Simulation summary

HSE06 predicts that neutral Mg on the Au site in Mg<sub>2</sub>Au (space group Pnma, #62) (24-atom supercell, Au-rich conditions) (remark: doubtful: it includes the strain energy of another functional's geometry) has an E<sub>f</sub> of 2.60 eV.

MACE-MPA-0 (machine-learned potential) predicts that a neutral vacant Pt site in MoPtNi<sub>2</sub> (space group I4/mmm, #139) (32-atom cell, μ<sub>i</sub> = μ<sub>i</sub>(pure element)) has an E<sub>f</sub> of 2.36 eV.

SevenNet-0 (machine-learned potential) predicts that a neutral vacant Zr site (3-fold site) in Zr<sub>3</sub>C<sub>2</sub>S (space group P6<sub>3</sub>/mmc, #194) (48-atom cell, μ<sub>i</sub> = μ<sub>i</sub>(pure element)) has an E<sub>f</sub> of 4.21 eV.

PET-OMat-S (machine-learned potential) predicts that a neutral vacant Co site in Nb<sub>2</sub>RhCo<sub>2</sub> (space group P4/mbm, #127) (30-atom cell, μ<sub>i</sub> = μ<sub>i</sub>(pure element)) has an E<sub>f</sub> of 0.44 eV.

MACE-MPA-0+D3(BJ) (machine-learned potential) gives a neutral vacant O site (next to 1 Sb) in USb<sub>2</sub>O<sub>6</sub> (space group C2/m, #12) (36-atom cell, μ<sub>i</sub> = μ<sub>i</sub>(pure element)) an E<sub>f</sub> of 3.53 eV.

r2SCAN+rVV10 predicts that a neutral Si vacancy (site 2 of 5) in GeSi8C3 (space group Pmm2) (48-atom cell, from the pure elements) has an E<sub>f</sub> of 0.99 eV.

rev-vdW-DF2 gives a neutral vacant Mo site (next to 6 S) in Mo<sub>2</sub>S<sub>3</sub>Te (space group P-3m1, #164) (36-atom cell, μ<sub>i</sub> = μ<sub>i</sub>(pure element)) an E<sub>f</sub> of 5.94 eV.

r2SCAN+D3(BJ) gives neutral Cu at an interstitial site in HfTiSe<sub>3</sub>Te (space group P2<sub>1</sub>/m, #11) (24-atom cell, μ<sub>i</sub> = μ<sub>i</sub>(pure element)) an E<sub>f</sub> of 0.31 eV.

BEEF-vdW predicts that a neutral Zr vacancy (site 5 of 5) in Zr4CN3 (space group P-1) (32-atom cell, from the pure elements) (remark: doubtful: it includes the strain energy of another functional's geometry) has an E<sub>f</sub> of 2.90 eV.

r2SCAN gives neutral Ru on the Zn site in RuNi<sub>6</sub>Zn (space group P4/mmm, #123) (32-atom cell, μ<sub>i</sub> = μ<sub>i</sub>(pure element)) (remark: doubtful: the cells may be in different spin or electronic states, so their differences needn't come from the stated change) an E<sub>f</sub> of -0.53 eV.

r2SCAN-L gives neutral La on the Au site in Ca<sub>3</sub>LaAu<sub>4</sub> (space group Im-3m, #229) (32-atom cell, μ<sub>i</sub> = μ<sub>i</sub>(pure element)) (remark: doubtful: it includes the strain energy of another functional's geometry) an E<sub>f</sub> of 2.67 eV.

r2SCAN+rVV10 predicts that neutral H at an interstitial site in PtPbAsO<sub>6</sub> (space group P312, #149) (27-atom cell, μ<sub>i</sub> = μ<sub>i</sub>(pure element)) (remark: doubtful: it includes the strain energy of another functional's geometry) has an E<sub>f</sub> of -1.28 eV.

PBEsol gives a neutral Ag-on-Al antisite (site 4 of 4) in Ag5CuAl4 (space group Pm) (40-atom cell, from the pure elements) an E<sub>f</sub> of 0.28 eV.

TM predicts that a neutral Al-on-Cu antisite (next to 6 Al, 4 Cu and 2 Ni) in NiCu5Al4 (space group Cm) (30-atom cell, from the pure elements) (remark: doubtful: it includes the strain energy of another functional's geometry) has an E<sub>f</sub> of 0.10 eV.

PBEsol predicts that a neutral vacant Ga site in Ti<sub>3</sub>Pt<sub>2</sub>Ga (space group P4/mmm, #123) (24-atom cell, μ<sub>i</sub> = μ<sub>i</sub>(pure element)) has an E<sub>f</sub> of 2.90 eV.

PBEsol gives neutral P on the Ga site (site 2 of 2) in In<sub>2</sub>GaP<sub>3</sub> (space group R3, #146) (24-atom cell, μ<sub>i</sub> = μ<sub>i</sub>(pure element)) an E<sub>f</sub> of 2.51 eV.

r2SCAN gives a neutral vacant O site (site 3 of 3) in Ba<sub>3</sub>Sc<sub>2</sub>O<sub>7</sub> (space group I4/mmm, #139) (24-atom cell, μ<sub>i</sub> = μ<sub>i</sub>(pure element)) an E<sub>f</sub> of -0.19 eV.

r2SCAN gives a neutral vacant Ni site in Rh<sub>2</sub>NiAl<sub>3</sub> (space group P4/mmm, #123) (24-atom cell, μ<sub>i</sub> = μ<sub>i</sub>(pure element)) an E<sub>f</sub> of 1.16 eV.

HSE06 predicts that a neutral Au vacancy (site 3 of 3) in Ba3Au4 (space group R-3) (28-atom cell, Au-rich) (remark: doubtful: it includes the strain energy of another functional's geometry) has an E<sub>f</sub> of 0.96 eV.

r2SCAN gives a neutral vacant Zr site in ZrRh<sub>2</sub>Cu (space group Fm-3m, #225) (32-atom cell, μ<sub>i</sub> = μ<sub>i</sub>(pure element)) an E<sub>f</sub> of 4.46 eV.

HSE06 gives a neutral Sb vacancy (next to 10 Hf) in Hf10PtSb5 (space group C2) (32-atom cell, from the pure elements) (remark: doubtful: it includes the strain energy of another functional's geometry) an E<sub>f</sub> of 4.32 eV.

r2SCAN gives neutral Ga on the Sn site in La<sub>5</sub>Ga<sub>2</sub>Sn (space group I4/mcm, #140) (32-atom cell, μ<sub>i</sub> = μ<sub>i</sub>(pure element)) an E<sub>f</sub> of 0.96 eV.

r2SCAN gives a neutral vacant Se site in CdZn<sub>3</sub>S<sub>3</sub>Se (space group P3m1, #156) (32-atom cell, μ<sub>i</sub> = μ<sub>i</sub>(pure element)) an E<sub>f</sub> of 1.59 eV.

HSE06 predicts that a neutral vacant Au site (next to 4 Al and 8 Pd) in Pd<sub>4</sub>Au<sub>3</sub>Al (space group I4/mmm, #139) (32-atom cell, μ<sub>i</sub> = μ<sub>i</sub>(pure element)) (remark: doubtful: it includes the strain energy of another functional's geometry) has an E<sub>f</sub> of 0.92 eV.